Calculated properties

r2SCAN gives orthorhombic SrGa<sub>2</sub>B<sub>2</sub>O<sub>7</sub> (Cmcm) an electron effective mass along c of 0.39 m₀, an electron mass parallel to the a-axis of 0.45 m₀ and an electron effective mass along [010] of 0.48 m₀. r²SCAN+rVV10 predicts that monoclinic Tl<sub>2</sub>HgPuSe<sub>4</sub> (P2/m) has a size of the spin moment per plutonium atom with spin-orbit interaction included of 4.12 μB. r2SCAN predicts that Co2MoSi (P4/mmm) has a net magnetization of 0.29 T and a DOS spin polarization at E<sub>F</sub> of 43 %. r2SCAN gives hexagonal KAu<sub>4</sub>In<sub>6</sub> (P-6m2) an abs. cross section per particle volume (small sphere in water, 400–700 nm) of 14 μm²/μm³ and an abs. cross section per particle volume (small sphere in water, 700–1350 nm) of 2.4 μm²/μm³.